Simulation summary

Q: What does optB88-vdW give for ordered W0.5Mo0.5N (space group #187) (remark: doubtful: it includes the strain energy of another functional's geometry)?
A: The energy measured from that of the P3m1 ordering with an unlike-pair fraction of 6% is -2.504 meV/atom.